Computed values

At the PBEsol level, the Ga-Al compound GaAl3 (Cmmm) shows a calculated band gap of 0.00 eV. According to HSE06@PBE, matlockite-type SrFCl has a calculated band gap of 7.31 eV. At the HSE06@PBE level, Al5GaP2As4 (Cm) shows a calculated band gap of 2.10 eV. At the HSE06@PBE level, a tetragonal BaO2(001) slab (13.7 Å thick) shows a calculated band gap of 3.99 eV. At the HSE06 level, ZnSnAsP (Cc) shows a calculated band gap of 1.15 eV. According to HSE06, an In2Ga2P3As(11-20) slab (R3m) (8.2 Å thick) has a calculated band gap of 1.99 eV. According to r2SCAN, AlIn3N4 (Pm-3m) has a calculated band gap of 1.06 eV. According to HSE06@PBE, the (11-20) surface of lanthanum aluminum hydride (LaAlH6) (R-3m) (12.9 Å thick) has a calculated band gap of 3.27 eV. According to HSE06@PBE, Ca2Zr2SO5 (Pmn21) has a calculated band gap of 4.22 eV. At the PBE level, TaW2Mo (Cmm2) shows a calculated band gap of 0.00 eV. According to PBE, a B3P2Sb(11-20) slab (P3m1) (8.5 Å thick) has a calculated band gap of 0.15 eV. According to PW91, an In2PSb(11-20) slab (R3m) (6.6 Å thick) has a calculated band gap of 0.49 eV.